{"compound": "SnP2O6F2", "space_group": "P-3", "method": "HSE06+D3", "cell volume per atom [Å³/atom]": 14}
{"compound": "HgZnS2", "space_group": "I-42d", "method": "r2SCAN", "cell volume per atom [Å³/atom]": 23}